Calculated properties

GdB2C2 (P4/mbm)
functional: r2SCAN
net magnetic moment: 0.00 μB/atom

BaCaPd (P4/nmm)
functional: r2SCAN
net magnetic moment: 0.00 μB/atom

Ba2La3Ac3In8 (Pm-3m)
functional: r2SCAN+rVV10
net magnetic moment: 0.00 μB/atom

Na3ScBr6 (P21/c)
functional: HSE06
net magnetic moment: 0.00 μB/atom

EuCuSF (P4/nmm)
functional: r2SCAN
remark: the magnetic order is undecided
net magnetic moment: 1.75 μB/atom

CuTa3O8 (C2/c)
functional: r2SCAN
net magnetic moment: 0.00 μB/atom

γ-AlTi (P4/mmm)
functional: PBE
net magnetic moment: 0.00 μB/atom

Al2TlAsS2 (P-4m2)
functional: r2SCAN+rVV10
net magnetic moment: 0.00 μB/atom

rubidium barium niobium oxide RbBa2NbO5 (I4/mcm)
functional: r2SCAN
net magnetic moment: 0.00 μB/atom

InRh5V6O24 (C2/m)
functional: LDA
net magnetic moment: 0.00 μB/atom

La2PCl2 (R-3m)
functional: r2SCAN+rVV10
net magnetic moment: 0.00 μB/atom

Zn2ScO2N (P-3m1)
functional: HSE06+D3
net magnetic moment: 0.00 μB/atom

Rb4SiO4 (P42/nmc)
functional: r2SCAN
net magnetic moment: 0.00 μB/atom

colquiriite-type GaCaLiF6
functional: r2SCAN
net magnetic moment: 0.00 μB/atom

strontium beryllium oxide SrBeO2 (I-42d)
functional: r2SCAN
net magnetic moment: 0.00 μB/atom

PdGe2Te3Se (R-3m)
functional: r2SCAN
net magnetic moment: 0.00 μB/atom